- InBi₂Te₄ (space group R3̄m), 2D form, 1 layer: HISS vacuum work function 4.89 eV